rock-salt NaBr in Fm-3m; r2SCAN+D3(BJ); effective mass of electrons 0.33 m₀
cubic As4CdLi4Zn3 in P-43m; DFT (PBEsol); effective mass of electrons 0.04 m₀
zinc-blende aluminum phosphide; r2SCAN meta-GGA; effective mass of electrons 0.32 m₀
rhombohedral zinc silicon nitride (ZnSiN2) in R3m, +1.5% equibiaxial strain in (0001), other strain components zero; PBE+D3(BJ); effective mass of electrons 0.20 m₀
rorisite (CaClF); WC; effective mass of electrons 0.63 m₀
InAl3Sb2As2 in P-4m2; r2SCAN meta-GGA; effective mass of electrons 0.12 m₀
Ge3Si in P-4m2; DFT (PBEsol) (remark: doubtful: the gap is so narrow that the bands may be inverted); effective mass of electrons 0.10 m₀
tetragonal GaInSe4Tl2 in I-42m; DFT (PBEsol); effective mass of electrons 0.37 m₀
rutile GeO2 in P42/mnm, at 6 GPa; DFT (PBEsol); effective mass of electrons 0.25 m₀
trigonal ordered Ga0.5Al0.5N in P3m1, +2.4% (0001) biaxial strain; optB88-vdW; effective mass of electrons 0.21 m₀
GeNiTi half-Heusler, under an applied pressure of 3 GPa; DFT (PBEsol); effective mass of electrons 0.87 m₀
cubic boron arsenide, -1.2% (001) biaxial strain; r2SCAN meta-GGA; effective mass of electrons 0.28 m₀
tetragonal strontium carbide in I4/mmm; DFT (PBEsol); effective mass of electrons 0.46 m₀
alpha-rhombohedral boron, -1% (0001) biaxial strain; optB86b-vdW (remark: doubtful); effective mass of electrons 1.01 m₀; vs experiment: unstrained B (β-rhombohedral, R-3m): electron mass = 4.5 m_e
Zn2STe in P3m1; WC (remark: doubtful: the gap is so narrow that the bands may be inverted); effective mass of electrons 0.11 m₀
cubic mercuric fluoride, under an applied pressure of 3 GPa; DFT (PBE); effective mass of electrons 0.28 m₀